First-principles data

Compound & Space group & Functional & Theoretical energy gap [eV] \\
\hline
La$_3$Al$_4$Sn$_2$ & P$\bar{6}$2m & r2SCAN & 0.00 \\
Cs$_2$YbIBrCl$_2$ & I4mm & HSE06 & 3.15 \\